{"compound": "reaction Ni(Me-amd)* → Ni(CH3NC(CH3)NCH2)* + H* on Ni/Si-terminated NiSi(010) (axes b < a < c)", "system": "Me-amd: N,N'-dimethylacetamidinate", "method": "harmonic transition-state theory on r2SCAN+rVV10//rev-vdW-DF2", "remark": "the same calculation in rev-vdW-DF2 missed its lab check on barriers", "log10 of the forward rate constant in s⁻¹ (200 °C)": 0.6, "log10 of the forward rate constant in s⁻¹ (300 °C)": 2.7, "log10 of the forward rate constant in s⁻¹ (400 °C)": 4.2, "log10 of the backward rate constant in s⁻¹ (300 °C, per site at unit coverages)": -4.2}
{"compound": "the reaction Ru(PhEt)(chd)* → Ru(chd)* + PhEt* on Ru(10-15) precovered with 5.9 CO per nm²", "system": "1.69 nm² cell, PhEt: ethylbenzene, chd: 1,3-cyclohexadiene", "method": "harmonic transition-state theory on RPBE//rev-vdW-DF2", "remark": "a bond is so stretched that an adsorbate may be little more than its pieces; an adsorbate's ring lies on the surface, and has nearly left its metal; may be too fast, as any rise to the separated fragments isn't counted; the reactant is unbound in this method, so this means little", "log10 of the forward rate constant in s⁻¹ (200 °C)": 12.4, "log10 of the forward rate constant in s⁻¹ (300 °C)": 12.5, "log10 of the forward rate constant in s⁻¹ (400 °C)": 12.6}
{"compound": "CH2CC* dissociation into CH2* and C2* on the Si/Ti-terminated Ti5Si3(0001) surface", "method": "harmonic transition-state theory on rev-vdW-DF2", "remark": "this method missed its lab check on barriers; the program warned about an electronic state", "log10 of the forward rate constant in s⁻¹ (200 °C)": 2.4, "log10 of the forward rate constant in s⁻¹ (300 °C)": 4.2, "log10 of the forward rate constant in s⁻¹ (400 °C)": 5.5}
{"compound": "PF2* dissociation to PF* + F* on the RuAl(110) surface exposing both Al and Ru", "method": "harmonic transition-state theory on RPBE//rev-vdW-DF2", "log10 of the forward rate constant in s⁻¹ (200 °C)": 9.0, "log10 of the forward rate constant in s⁻¹ (300 °C)": 9.6, "log10 of the forward rate constant in s⁻¹ (400 °C)": 10.1, "log10 of the backward rate constant in s⁻¹ (300 °C, per site at unit coverages)": 8.7}
{"compound": "surface reaction Al(C2H5)Cl* → Al(C2H5)* + Cl* over θ-CuAl2(101) (Al/Cu termination)", "method": "harmonic transition-state theory on rev-vdW-DF2", "remark": "this method missed its lab check on barriers; the surface itself rearranges", "log10 of the forward rate constant in s⁻¹ (200 °C)": 9.5, "log10 of the forward rate constant in s⁻¹ (300 °C)": 10.0, "log10 of the forward rate constant in s⁻¹ (400 °C)": 10.3, "log10 of the backward rate constant in s⁻¹ (300 °C, per site at unit coverages)": 9.8}
{"compound": "the reaction Zr(CH3)2Cp2* + H* → Zr(CH3)Cp2* + CH4* on Al-terminated D023-ZrAl3(110)", "method": "harmonic transition-state theory on rev-vdW-DF2", "remark": "this method missed its lab check on barriers; the barrier may be far too high, as the path may not begin at the reactant's lowest pose", "log10 of the forward rate constant in s⁻¹ (200 °C, per site at unit coverages)": 4.0, "log10 of the forward rate constant in s⁻¹ (300 °C, per site at unit coverages)": 5.5, "log10 of the forward rate constant in s⁻¹ (400 °C, per site at unit coverages)": 6.5, "log10 of the backward rate constant in s⁻¹ (300 °C, per site at unit coverages)": -4.4}
{"compound": "reaction Al(C2H5)3* → Al(C2H5)2* + C2H5* on Al-terminated Al3Ta(110) whose surface already holds 7.2 CH3 per nm²", "system": "slab cell with a surface area of 1.4 nm²", "method": "harmonic transition-state theory on r2SCAN+rVV10//rev-vdW-DF2", "remark": "the same calculation in rev-vdW-DF2 missed its lab check on clean surfaces' barriers; it may split as it lands; the layer has a lower arrangement that the search missed; only an estimate, as no saddle converged; may be too fast, as any rise to the separated fragments isn't counted", "log10 of the forward rate constant in s⁻¹ (200 °C)": -7.5, "log10 of the forward rate constant in s⁻¹ (300 °C)": -4.4, "log10 of the forward rate constant in s⁻¹ (400 °C)": -2.2}
{"compound": "the reaction MoCp2* + H* → Mo(Cp)* + CpH* on Mo(111)", "method": "harmonic transition-state theory on r2SCAN+rVV10//rev-vdW-DF2", "remark": "the same calculation in rev-vdW-DF2 missed its lab check on barriers; an adsorbate's ring lies on the surface, and has nearly left its metal; the saddle is only one stage's, and another may be higher; DFT didn't follow the whole path", "log10 of the forward rate constant in s⁻¹ (200 °C, per site at unit coverages)": -3.3, "log10 of the forward rate constant in s⁻¹ (300 °C, per site at unit coverages)": -0.4, "log10 of the forward rate constant in s⁻¹ (400 °C, per site at unit coverages)": 1.5}